gaseous CrO2(OH)(OtBu)⁻, doublet, anion of: (tert-butoxo)(hydroxo)dioxochromium by ωB97X-D3(BJ) → Hirshfeld ρs(OH ligand) 0.03, Hirshfeld spin on the OC(CH3)3 fragment 0.04